## Al4InBN6 in P3m1
SevenNet-0 (machine-learned potential) results
lowest q = 0 optical phonon frequency ν_opt (minus sign if imaginary): 15.40 cm^-1

## TaPb2LaO6 in Amm2
SevenNet-l3i5 (machine-learned potential) results
lowest q = 0 optical phonon frequency ν_opt (minus sign if imaginary): 10.40 cm^-1

## TiSSe, isolated sheet
PET-OMat-S (machine-learned potential) results
lowest q = 0 optical phonon frequency ν_opt (minus sign if imaginary): 74.84 cm^-1

## Ge5SiN8 in Pm
DFT (PBE) results
lowest q = 0 optical phonon frequency ν_opt (minus sign if imaginary): 108.5 cm^-1
average high-frequency dielectric constant: 5.055

## scandium niobate in P-4m2
DFT (PBEsol) results
lowest q = 0 optical phonon frequency ν_opt (minus sign if imaginary): -139.8 cm^-1
average high-frequency dielectric constant: 6.862

## Ga4PAs2Sb in Cm
DFT (PBEsol) results
lowest q = 0 optical phonon frequency ν_opt (minus sign if imaginary): 45.61 cm^-1

## ordered GaP0.5Sb0.5 in R-3m
DFT (PBEsol) results
lowest q = 0 optical phonon frequency ν_opt (minus sign if imaginary): 73.09 cm^-1

## MgCu in Pm-3m, applied [001]–[110] shear of +0.75%
PET-OMat-S (machine-learned potential) results
lowest q = 0 optical phonon frequency ν_opt (minus sign if imaginary): 231.8 cm^-1

## Y3InC in Pm-3m
PET-OMat-S (machine-learned potential) results
lowest q = 0 optical phonon frequency ν_opt (minus sign if imaginary): 96.23 cm^-1

## VGe2Sb in R3m
PET-OMAD-S (machine-learned potential) results
lowest q = 0 optical phonon frequency ν_opt (minus sign if imaginary): 88.16 cm^-1

## GeSi9 in R3m
PET-OMat-S (machine-learned potential) results
lowest q = 0 optical phonon frequency ν_opt (minus sign if imaginary): 71.27 cm^-1

## CuAlSiSe4 in I-4
PET-OMat-S (machine-learned potential) results
lowest q = 0 optical phonon frequency ν_opt (minus sign if imaginary): 71.93 cm^-1

## β-silicon nitride, uniaxially strained by +0.75% along [0001]
PET-OMAD-S+D3(BJ) (machine-learned potential) results
lowest q = 0 optical phonon frequency ν_opt (minus sign if imaginary): 169.4 cm^-1

## cesium silver indium chloride double perovskite, uniaxial [111] strain of +2%, laterally clamped
DFT (PBEsol) results
lowest q = 0 optical phonon frequency ν_opt (minus sign if imaginary): 32.81 cm^-1

## Ag2Sc in I4/mmm, uniaxially strained by +0.5% along [110]
DFT (PBE) results
lowest q = 0 optical phonon frequency ν_opt (minus sign if imaginary): 116.6 cm^-1

## Cu2Pt in P-3m1, (0001) in-plane biaxial strain of +1.5%
PET-MAD-S 1.6 (machine-learned potential) results
lowest q = 0 optical phonon frequency ν_opt (minus sign if imaginary): 87.09 cm^-1

## HfZrO4 in Pc, -2.4% biaxial strain in the (001) plane, other dimensions held
DFT (PBEsol) results
lowest q = 0 optical phonon frequency ν_opt (minus sign if imaginary): 144.4 cm^-1

## lutetium scandate in P3m1
DFT (PBEsol) results
lowest q = 0 optical phonon frequency ν_opt (minus sign if imaginary): 149.6 cm^-1
average high-frequency dielectric constant: 4.765
zero-frequency electronic refractive index (directional average): 2.183
signed birefringence (n_ε − n_ω): -0.067

## SnCuNa in P6_3/mmc
SevenNet-0 (machine-learned potential) results
remark: doubtful: it relaxed to a cell whose proportions differ from the given one's by over 8%
lowest q = 0 optical phonon frequency ν_opt (minus sign if imaginary): 58.49 cm^-1

## PtSnS4 in P-3m1
DFT-LDA results
lowest q = 0 optical phonon frequency ν_opt (minus sign if imaginary): 44.05 cm^-1

## tetragonal perovskite BTO, (100) in-plane biaxial strain of +1.6%
DFT (PBEsol) results
lowest q = 0 optical phonon frequency ν_opt (minus sign if imaginary): -191.3 cm^-1

## B3N2P in Imm2, applied [001]–[100] shear of +1.5%
MACE-MPA-0 (machine-learned potential) results
lowest q = 0 optical phonon frequency ν_opt (minus sign if imaginary): 274.8 cm^-1

## ordered MoSe0.5Te1.5 in P3m1, uniaxial [11-20] strain of +2%, laterally clamped
PET-MAD-S 1.6+D3(BJ) (machine-learned potential) results
lowest q = 0 optical phonon frequency ν_opt (minus sign if imaginary): 18.55 cm^-1

## Ti2SiGe in C2/m, +1% biaxial strain in the (001) plane
PET-MAD-S 1.6 (machine-learned potential) results
lowest q = 0 optical phonon frequency ν_opt (minus sign if imaginary): 41.07 cm^-1